First-principles data

| Crystal | Space group | Case | Theory | Remark | Result |
|---|---|---|---|---|---|
| Sr3Al2Ge2 | Immm | r2SCAN structure, axes a < b < c | LAK + Boltzmann transport with a constant mean free path | the same calculation in r2SCAN missed its lab check; so anisotropic that a polycrystal's value can lie far from the mean | apparent carrier concentration from the magnitude of the mean Hall coefficient at 295 K 4.86 ×10²² cm⁻³; ratio of Hall mobility to mean free path (in nm) at 295 K 0.287 cm²/(V s) |
| oxygen vacancy (V_O) in amorphous indium gallium zinc oxide with In:Ga:Zn = 3:1:1 | - | mean over sites | HISS | a learned potential made the glass; leaves out levels buried in the valence band, so may be too shallow; some of its traps are shallow in r2SCAN, and may ionise in a larger cell | position of the filled Kohn-Sham defect state relative to the CBM, q = 0 -1.45 eV |
| the aqueous cleavage of the Si-N bond of Si(NH2)3-NH2 (a cluster model of silicon nitride) by HO2⁻ (keeping its O-O bond) | - | 3 further explicit waters, etchant at 1 mol/L, associative path | DLPNO-CCSD(T)/CBS//B3LYP-D4 plus ωB97M-V/SMD solvation | this method missed its lab check; in ωB97M-V/SMD it lies below a neighboring minimum, so is no barrier from that side | G(TS2) − G(separated reactants) for H transfer at 25 °C 36.8 kJ mol⁻¹ |
| dissociative electron ionisation of an isolated FSO3H molecule into OSFO2⁺, atomic hydrogen and 2 outgoing electrons | - | parent molecule: fluorosulfonic acid | r2SCAN-D4//ωB97X-D3(BJ) | not checked against measurements | thermochemical threshold at 0 K 17.15 eV |
| F-doped Rh(110) (one substitutional dopant, site 4.0 Å below the surface) | - | - | rev-vdW-DF2 | this method missed its lab check on pure metals | substitutional formation energy E_f (μ_F from gaseous HF minus 1/2 H2, μ_Rh from bulk solid Rh) 3.60 eV; segregation energy ΔE_seg referenced to a like site 5.2 Å beneath the surface (negative values favour this site) 0.03 eV |
| Ti | P63/mmc | N migration by the interstitial mechanism, at the highest saddle for diffusion along [001], N next to 5 Ti | r2SCAN | - | shortest N-Ti interatomic distance 1.93 Å; d(N–nearest ideal Ti site) 1.55 Å; site-to-site distance d for the N jump 1.66 Å |
| the reaction WOCl2* → WCl2* + O* on Si-terminated tetragonal WSi2(112) | - | - | rev-vdW-DF2 | - | length of the breaking W-O bond in the transition state 2.31 Å; abs(ν_imag) at the TS, rigid slab 168 cm-1; net Bader charge of the adsorbate at the transition state -2.16 e; E_ZPE(TS) − E_ZPE(IS) -0.02 eV |
| Cl_O in amorphous In-Ga-Zn-O (In:Ga:Zn = 1:3:6) | - | mean over sites | HSE06 (relaxed in HSE06) | a learned potential made the glass; not checked against measurements; some of its traps are shallow in r2SCAN, and may ionise in a larger cell | (+/-) level's depth below the conduction band minimum -0.33 eV |
| electron-attachment-induced cleavage of vapor-phase SnHF into neutral SnH and the atomic fluorine anion | - | - | PBE0-D3(BJ)//ωB97X-D3(BJ) | not checked against measurements | thermochemical threshold at 0 K 1.58 eV |
| [Co(C2H3O2)(OH)(H2O)4] (solvent: water) | - | octahedral, quartet, ligand bound by 1 carboxyl O; ligand, in any protonation state: acetate | ωB97M-V/SMD//B3LYP-D4 with no outer waters | - | Wiberg index of the cobalt–carboxyl oxygen bond 0.18; WBI of the Co–O(hydroxide) bond 0.33; smallest WBI between Co and a coordinated water molecule 0.12; largest Co–water Wiberg bond order 0.14 |
| trimolybdenum silicide | Pm-3n | migration of the fluorine interstitial, under 1 bar each of HF and H2, as if the solution stayed dilute and no compound formed | PBEsol + harmonic transition-state theory on rescaled r2SCAN geometries and vibrations | not checked against measurements | log10 permeability in atoms/(m·s) at 100 °C -51.6; log10 permeability in atoms/(m·s) at 400 °C -20.7; log10 permeability in atoms/(m·s) at 800 °C -6.4 |
| adsorbed Si2H6 on hydroxylated hexagonal-phase La2O3(0001) with a hydroxyl density of 10.0 OH nm⁻² | - | coverage 0.83 per nm², intact | ωB97M-V//r2SCAN+rVV10 | not checked against measurements; one of several forms of this termination; the surface is metastable, as it has a lower form | E_ads (negative for stable adsorption) -0.59 eV |
| penetration of atomic hydrogen into the silicon-terminated (112) surface of tetragonal-phase MoSi2 | - | 1.2 H atoms/nm², from its most stable site on the surface to that up to 2.15 Å deep | rev-vdW-DF2 | not checked against measurements | overall electronic energy barrier (w/o ZPVE) 1.69 eV; zero-point energy (ZPE) contribution to the activation barrier -0.04 eV; attempt frequency at 300 °C 8.3e+12 s⁻¹ |
| Al3O3N glass | - | one Ar atom, at one cell's bottleneck, in a ring of 7 Al, 2 N and 5 O atoms, centred 0.81 Å from the nearest atom of the undisturbed glass, closest contact Ar to Al 2.39 Å | PBE0-D3(BJ) on r2SCAN+rVV10 geometries | not checked against measurements; a learned potential made the glass; bonds of the glass change; a lower path may be missing | permeation activation energy E_P (maximum along the most favorable pathway through the glass, measured from the free gas) 5.55 eV; diffusion energy barrier ΔE_diff (top of the easiest pathway through the glass, with the lowest-energy site as zero) 4.58 eV |
| NH2-functionalized α-cristobalite SiO2(101) (4.9 groups nm⁻²) | - | reaction NH2* + BuSH → SBu* + NH3 (BuSH = butanethiol), 1.63 nm² cell | optB88-vdW//r2SCAN+rVV10 | not checked against measurements; the slab has a lower form; the surface is metastable, as it has a lower form | overall energy change of reaction from isolated reactants to isolated products -0.10 eV |
| CH3OH* → CH3O* + H* on the Ni/Si-terminated NiSi(010) surface (lattice parameters b < a < c) | - | - | RPBE//rev-vdW-DF2 | not checked against measurements | Δ_rE for separately adsorbed species -0.95 eV |